Calculated properties

At the rev-vdW-DF2 on r²SCAN+rVV10 geometries level, the reaction In-O + NH3 → In-NH2 + H-O of one molecule with one In-O bond in InGaZnO4 (amorphous) (at one 2.09 Å bond picked for a low transition state, with the attacked In bonded to 5 O, and the leaving O to 1 Zn and 2 In at angles of 93° and 132° to the bond) (remark: not checked against measurements; a learned potential made the glass; other bonds change too; the search is unsure in glasses with a metal; includes a lasting rearrangement of the glass) shows an insertion energy of the intact molecule from the gas phase to a site beside the bond in the empty glass of 0.41 eV.